Simulation summary

When Ge2H6O2S (space group #63) (-2.25% uniaxial strain along [010]) is calculated with HSE06+D3, the lattice constant a is 7.846 Å, the cell length b is 9.293 Å, the cell parameter along the c axis is 8.628 Å, the theoretical density is 2.274 g cm⁻³, the average nearest-neighbor distance is 1.499 Å and the distance from germanium to the closest atom in its first coordination shell is 1.514 Å.

When U4Ir4TlIn (space group #83) (+1.5% biaxial strain in the (001) plane) is calculated with PBEsol, the total magnetic moment per atom is 0.3 μB/atom.

When Hf2FeCo6 (space group #12) (+3% biaxial strain in the (010) plane) is calculated with PBEsol+SOC, the electronic DOS in a window of about ±0.2 eV centered on the Fermi energy is 1.383 states/eV per atom, the maximum local spin moment is 1.992 μB and the maximum on-site orbital magnetic moment (absolute value) is 0.080 μB.

We ran r2SCAN on Cd3SnS3Te (space group #38) and found that its electronic DOS in a window of about ±0.2 eV centered on the Fermi energy is 0.114 states/eV per atom.